Simulation summary

Crystal, Symmetry, Method, Remark, Result
SrMn2P2, I4/mmm, r2SCAN, -, conduction-band density-of-states effective mass 1.6 m0; effective density of states for electrons at T = 300 K 5.2e+19 per cm³; energy distance to the next-lowest conduction band with the same spin orientation 0.39 eV; effective mass of a hole (m*_h) 1.1 m0; effective hole mass for density of states calculations 2.2 m0; effective density of states in the valence band at 300 K 8.3e+19 per cm³
CdGdRbS3, Cmcm, r2SCAN+rVV10, -, absolute value of eQV_zz/h at the gadolinium nucleus 271 MHz; highest NQR transition frequency for Gd 146 MHz; principal component of the electric field gradient at the cadmium site -8.75 ×10²¹ V/m²; η of the EFG at Cd 0.01
NbMnSe4, P2/m, r2SCAN+rVV10, -, mean Bader effective charge Q_B of Mn 1.15 e; mean Bader effective charge Q_B of Nb 1.73 e; mean Bader effective charge Q_B of Se -0.72 e
Ba4Cr2TaS9, P321, HSE06, -, calculated direct band gap 1.42 eV
SrTlF5, C2/c, HSE06, -, calculated direct band gap 5.29 eV; calculated band gap in the presence of spin-orbit coupling 5.13 eV; calculated SOC-corrected minimum direct gap 5.26 eV
Ca3Sb2, P-3m1, r2SCAN+rVV10, -, antimony 5s occupation number per atom 1.8; DOS-weighted average of E − E_VBM over occupied Sb 5s states -8.56 eV; antimony 5p occupation number per atom 5.0; DOS-weighted average of E − E_VBM over occupied Sb 5p states -1.67 eV
Sr4AlGe3, Pmm2, r2SCAN, -, real part of the dielectric function at 633 nm 9.9; imaginary part of the dielectric function at 633 nm 10
Au10Cu2La, Fmmm, r2SCAN, -, "Drude plasma energy ħΩ_p 4.48 eV; √⟨v_F²⟩ 6.72 ×10⁵ m/s; ρ·λ 17.6 ×10⁻¹⁶ Ω m²; ω_p,min 4.00 eV; max. plasma freq. 4.92 eV; electrical resistivity times electron mean free path (ρ·λ) for transport along the best axis 15.4 ×10⁻¹⁶ Ω m²"
Na2Ag2CaBr6, C2/m, r2SCAN+rVV10, -, atomic volume 26.8 Å³ per atom
ordered Cd0.75Zn0.25F2, Pm-3m, r2SCAN shifted to the HSE06 gap, -, static refractive index n(0) 1.59; ε_∞ 2.52; 589 nm refractive index 1.60; ν_d 66; photon energy at which the direct absorption coefficient reaches 1 μm⁻¹ 6.04 eV; calculated excess of the optical onset over the energy gap 0.80 eV
TbPmCs2O4, P2/m, HSE06, 4f levels left out, calculated direct band gap 3.92 eV
KNaZnCl4, P21/m, r2SCAN+rVV10, -, potassium 3p occupation number per atom 6.0; DOS-weighted average of E − E_VBM over occupied K 3p states -11.46 eV; zinc 3d occupation number per atom 10; DOS-weighted average of E − E_VBM over occupied Zn 3d states -4.89 eV; chlorine 3p occupation number per atom 5.7; DOS-weighted average of E − E_VBM over occupied Cl 3p states -1.30 eV